{"compound": "AlO6Sc3", "space_group": "R-3, no. 148", "system": "temperature: 300, mass of: Al, mass: 58.9", "method": "Boltzmann equation in r²SCAN, with Al's mass set to 58.9", "coherence fraction κC/(κP + κC) at room temperature from r2SCAN BTE calculations with one element's mass modified [%]": 4.70, "four-phonon scattering fraction for heat-carrying modes at room temperature from the Boltzmann transport equation with r2SCAN and an altered atomic mass for one element [%]": 2.1, "mean free path Λ50 at which the normalized cumulative κ_lat reaches 0.5 (r²SCAN BTE, one element's mass modified, T = 300 K) [nm]": 64.7, "κL along a at room temperature (BTE, r2SCAN, one element's mass modified) [W/(m K)]": 16.23, "κl,b (300 K, BTE, r2SCAN, mass substitution on one element) [W/(m K)]": 16.23, "κph ∥ c (300 K, phonon BTE, DFT-r2SCAN, modified mass for one element) [W/(m K)]": 14.55}
{"compound": "MgNi3O7", "space_group": "P63", "system": "temperature: 300, mass of: Mg, mass: 6.0", "method": "Boltzmann equation in r²SCAN, with Mg's mass set to 6", "coherence fraction κC/(κP + κC) at room temperature from r2SCAN BTE calculations with one element's mass modified [%]": 2.19, "four-phonon scattering fraction for heat-carrying modes at room temperature from the Boltzmann transport equation with r2SCAN and an altered atomic mass for one element [%]": 3.4, "mean free path Λ50 at which the normalized cumulative κ_lat reaches 0.5 (r²SCAN BTE, one element's mass modified, T = 300 K) [nm]": 93.1, "κL along a at room temperature (BTE, r2SCAN, one element's mass modified) [W/(m K)]": 37.60, "κl,b (300 K, BTE, r2SCAN, mass substitution on one element) [W/(m K)]": 37.60, "κph ∥ c (300 K, phonon BTE, DFT-r2SCAN, modified mass for one element) [W/(m K)]": 6.84}
{"compound": "Li5SrMgBi2Sb", "space_group": "R3m", "system": "temperature: 300, mass of: Sb, mass: 209.0", "method": "Boltzmann equation in r²SCAN+rVV10, with Sb's mass set to 209", "remark": "relaxed again to a volume 9% larger than its try's", "coherence fraction κC/(κP + κC) at room temperature from r2SCAN BTE calculations with one element's mass modified [%]": 11.57, "four-phonon scattering fraction for heat-carrying modes at room temperature from the Boltzmann transport equation with r2SCAN and an altered atomic mass for one element [%]": 21.5, "mean free path Λ50 at which the normalized cumulative κ_lat reaches 0.5 (r²SCAN BTE, one element's mass modified, T = 300 K) [nm]": 29.5, "κL along a at room temperature (BTE, r2SCAN, one element's mass modified) [W/(m K)]": 1.93, "κl,b (300 K, BTE, r2SCAN, mass substitution on one element) [W/(m K)]": 1.93, "κph ∥ c (300 K, phonon BTE, DFT-r2SCAN, modified mass for one element) [W/(m K)]": 1.33}
{"compound": "Al4Rh2O9", "space_group": "P-3c1", "system": "temperature: 300, mass of: Rh, mass: 69.7", "method": "Boltzmann equation in r²SCAN, with Rh's mass set to 69.7", "coherence fraction κC/(κP + κC) at room temperature from r2SCAN BTE calculations with one element's mass modified [%]": 2.18, "four-phonon scattering fraction for heat-carrying modes at room temperature from the Boltzmann transport equation with r2SCAN and an altered atomic mass for one element [%]": 1.8, "mean free path Λ50 at which the normalized cumulative κ_lat reaches 0.5 (r²SCAN BTE, one element's mass modified, T = 300 K) [nm]": 99.0, "κL along a at room temperature (BTE, r2SCAN, one element's mass modified) [W/(m K)]": 28.30, "κl,b (300 K, BTE, r2SCAN, mass substitution on one element) [W/(m K)]": 28.30, "κph ∥ c (300 K, phonon BTE, DFT-r2SCAN, modified mass for one element) [W/(m K)]": 28.09}
{"compound": "BCoO3", "space_group": "R-3c, no. 167", "system": "temperature: 300, grain: 20, mass of: Co, mass: 27.0", "method": "Boltzmann equation in r²SCAN, with Co's mass set to 27", "coherence fraction κC/(κP + κC) at room temperature from r2SCAN BTE calculations with one element's mass modified [%]": 0.60, "four-phonon scattering fraction for heat-carrying modes at room temperature from the Boltzmann transport equation with r2SCAN and an altered atomic mass for one element [%]": 2.8, "mean free path Λ50 at which the normalized cumulative κ_lat reaches 0.5 (r²SCAN BTE, one element's mass modified, T = 300 K) [nm]": 70.2, "κL along a at room temperature (BTE, r2SCAN, one element's mass modified) [W/(m K)]": 80.14, "κl,b (300 K, BTE, r2SCAN, mass substitution on one element) [W/(m K)]": 80.14, "κph ∥ c (300 K, phonon BTE, DFT-r2SCAN, modified mass for one element) [W/(m K)]": 78.49}
{"compound": "chalcopyrite beryllium silicon nitride", "space_group": "I-42d, no. 122", "system": "temperature: 300, grain: 20, mass of: Be, mass: 28.1", "method": "Boltzmann equation in r²SCAN, with Be's mass set to 28.1", "coherence fraction κC/(κP + κC) at room temperature from r2SCAN BTE calculations with one element's mass modified [%]": 0.43, "four-phonon scattering fraction for heat-carrying modes at room temperature from the Boltzmann transport equation with r2SCAN and an altered atomic mass for one element [%]": 2.1, "mean free path Λ50 at which the normalized cumulative κ_lat reaches 0.5 (r²SCAN BTE, one element's mass modified, T = 300 K) [nm]": 147.1, "κL along a at room temperature (BTE, r2SCAN, one element's mass modified) [W/(m K)]": 93.92, "κl,b (300 K, BTE, r2SCAN, mass substitution on one element) [W/(m K)]": 93.92, "κph ∥ c (300 K, phonon BTE, DFT-r2SCAN, modified mass for one element) [W/(m K)]": 111.75}
{"compound": "InN4P2", "space_group": "P-62m, no. 189", "system": "temperature: 300, mass of: In, mass: 24.3", "method": "Boltzmann equation in r²SCAN, with In's mass set to 24.3", "coherence fraction κC/(κP + κC) at room temperature from r2SCAN BTE calculations with one element's mass modified [%]": 0.42, "four-phonon scattering fraction for heat-carrying modes at room temperature from the Boltzmann transport equation with r2SCAN and an altered atomic mass for one element [%]": 3.5, "mean free path Λ50 at which the normalized cumulative κ_lat reaches 0.5 (r²SCAN BTE, one element's mass modified, T = 300 K) [nm]": 201.5, "κL along a at room temperature (BTE, r2SCAN, one element's mass modified) [W/(m K)]": 58.71, "κl,b (300 K, BTE, r2SCAN, mass substitution on one element) [W/(m K)]": 58.71, "κph ∥ c (300 K, phonon BTE, DFT-r2SCAN, modified mass for one element) [W/(m K)]": 18.92}
{"compound": "CuHfRbS3", "space_group": "Cmcm, no. 63", "system": "temperature: 300, mass of: Rb, mass: 204.4", "method": "Boltzmann equation in r²SCAN, with Rb's mass set to 204.4", "coherence fraction κC/(κP + κC) at room temperature from r2SCAN BTE calculations with one element's mass modified [%]": 6.00, "four-phonon scattering fraction for heat-carrying modes at room temperature from the Boltzmann transport equation with r2SCAN and an altered atomic mass for one element [%]": 17.0, "mean free path Λ50 at which the normalized cumulative κ_lat reaches 0.5 (r²SCAN BTE, one element's mass modified, T = 300 K) [nm]": 11.5, "κL along a at room temperature (BTE, r2SCAN, one element's mass modified) [W/(m K)]": 3.75, "κl,b (300 K, BTE, r2SCAN, mass substitution on one element) [W/(m K)]": 0.86, "κph ∥ c (300 K, phonon BTE, DFT-r2SCAN, modified mass for one element) [W/(m K)]": 3.28}
{"compound": "In2N4SnZn", "space_group": "Pmn2_1, no. 31", "system": "temperature: 300, grain: 20, mass of: Zn, mass: 115.0", "method": "Boltzmann equation in r²SCAN+rVV10, with Zn's mass set to 115", "coherence fraction κC/(κP + κC) at room temperature from r2SCAN BTE calculations with one element's mass modified [%]": 0.40, "four-phonon scattering fraction for heat-carrying modes at room temperature from the Boltzmann transport equation with r2SCAN and an altered atomic mass for one element [%]": 5.4, "mean free path Λ50 at which the normalized cumulative κ_lat reaches 0.5 (r²SCAN BTE, one element's mass modified, T = 300 K) [nm]": 231.6, "κL along a at room temperature (BTE, r2SCAN, one element's mass modified) [W/(m K)]": 39.78, "κl,b (300 K, BTE, r2SCAN, mass substitution on one element) [W/(m K)]": 42.80, "κph ∥ c (300 K, phonon BTE, DFT-r2SCAN, modified mass for one element) [W/(m K)]": 45.35}
{"compound": "B2Mg5O10Sn", "space_group": "P2/m, no. 10", "system": "temperature: 300, mass of: Sn, mass: 219.0", "method": "Boltzmann equation in r²SCAN, with Sn's mass set to 219", "coherence fraction κC/(κP + κC) at room temperature from r2SCAN BTE calculations with one element's mass modified [%]": 4.00, "four-phonon scattering fraction for heat-carrying modes at room temperature from the Boltzmann transport equation with r2SCAN and an altered atomic mass for one element [%]": 8.0, "mean free path Λ50 at which the normalized cumulative κ_lat reaches 0.5 (r²SCAN BTE, one element's mass modified, T = 300 K) [nm]": 30.6, "κL along a at room temperature (BTE, r2SCAN, one element's mass modified) [W/(m K)]": 4.47, "κl,b (300 K, BTE, r2SCAN, mass substitution on one element) [W/(m K)]": 20.66, "κph ∥ c (300 K, phonon BTE, DFT-r2SCAN, modified mass for one element) [W/(m K)]": 11.55}